orthorhombic AuAg₂Gd (Pmmn) was studied in r2SCAN, where its net spin moment equals 0.00 μB per atom. Within r2SCAN, the (10-11) surface of Hf6InN (R-3) is found to have an E_surf of 1.95 J/m².